1. Sn3S2Se4 (space group P-3m1), As substituting for S, 1 in 8: PBEsol+D3(BJ) total spin magnetic moment of the cell 0.968 Bohr magnetons, maximum spin magnetic moment on a single atom 0.331 Bohr magnetons
2. BaPdNiO4 (space group Imma, orthorhombic), Sr on the Ba site, substituted fraction x = 1/4: GAM total spin magnetic moment of the cell 8 Bohr magnetons, maximum spin magnetic moment on a single atom 1.467 Bohr magnetons
3. TlSnGaF6 (space group P3), Sb substituting for Sn, 1 in 6: PBEsol total spin magnetic moment of the cell 1 Bohr magnetons, maximum spin magnetic moment on a single atom 0.210 Bohr magnetons
4. sigma-Ni2P2O7 (space group P21/c), neutral O vacancy (site 1 of 4), 44-atom cell: BEEF-vdW (remark: not the ground state) total spin magnetic moment of the cell 16 Bohr magnetons, maximum spin magnetic moment on a single atom 1.650 Bohr magnetons
5. Co2In3 (space group P-3m1, trigonal), neutral Co-site vacancy, periodic cell with 30 atoms: PBEsol (remark: doubtful) total spin magnetic moment of the cell 2.032 Bohr magnetons
6. Fe5Al8 (space group I-43m), Os substituting for Fe (13-fold site), 1 in 10: MS-PBEl (remark: doubtful) total spin magnetic moment of the cell 15.81 Bohr magnetons
7. Sr6CSeCl6 (space group P4/mmm, tetragonal), neutral Cl-site vacancy (site 1 of 3), periodic cell with 28 atoms: PBEsol total spin magnetic moment of the cell 1.073 Bohr magnetons, maximum spin magnetic moment on a single atom 0.030 Bohr magnetons
8. In4Ga4S3Se5 (space group P3m1, trigonal), neutral Ga-site vacancy (next to 1 In and 3 S), periodic cell with 48 atoms: r2SCAN+rVV10 (remark: doubtful: the moment doesn't fit the electron count, so bands are partly filled on this k-mesh) total spin magnetic moment of the cell 0.625 Bohr magnetons, maximum spin magnetic moment on a single atom 0.051 Bohr magnetons
9. ZrVF6 (space group I4/mmm, tetragonal), neutral Zr-site vacancy, periodic cell with 32 atoms: PBEsol (remark: doubtful: the moment doesn't fit the electron count, so bands are partly filled on this k-mesh) total spin magnetic moment of the cell 1.464 Bohr magnetons, maximum spin magnetic moment on a single atom 2.032 Bohr magnetons
10. c-boron nitride, neutral N self-interstitial, periodic cell with 54 atoms: PBEsol total spin magnetic moment of the cell 1.001 Bohr magnetons, maximum spin magnetic moment on a single atom 0.272 Bohr magnetons
11. Ag2Al2STe3 (space group C2, monoclinic), Sb on the S site, substituted fraction x = 1/6: AM05 (remark: doubtful: the moment doesn't fit the electron count, so bands are partly filled on this k-mesh) total spin magnetic moment of the cell 0.636 Bohr magnetons, maximum spin magnetic moment on a single atom 0.117 Bohr magnetons
12. SnTaO3 (space group C2, monoclinic), Al on the Sn site (site 2 of 2), substituted fraction x = 1/6: r²SCAN (remark: doubtful: the moment doesn't fit the electron count, so bands are partly filled on this k-mesh) total spin magnetic moment of the cell 0.556 Bohr magnetons, maximum spin magnetic moment on a single atom 0.025 Bohr magnetons
13. Ruddlesden-Popper distrontium titanate (space group I4/mmm, tetragonal), Ta on the Ti site, substituted fraction x = 1/9: DD-r2SCANH (remark: doubtful) total spin magnetic moment of the cell 0.500 Bohr magnetons, maximum spin magnetic moment on a single atom 0.079 Bohr magnetons
14. L12 Fe3Ge, Ni on the Ge site, substituted fraction x = 1/8: r2SCAN+rVV10 (remark: doubtful) total spin magnetic moment of the cell 60.8 Bohr magnetons
15. 2H-YCuO2 (space group P6_3/mmc, hexagonal), Mn on the Cu site, substituted fraction x = 1/8: PBEsol total spin magnetic moment of the cell 4 Bohr magnetons, maximum spin magnetic moment on a single atom 3.362 Bohr magnetons
16. CuSO3 (space group C2/m, monoclinic), F on the O site (2-fold site), substituted fraction x = 1/18: r2SCAN+D4 total spin magnetic moment of the cell 1.059 Bohr magnetons, maximum spin magnetic moment on a single atom 0.602 Bohr magnetons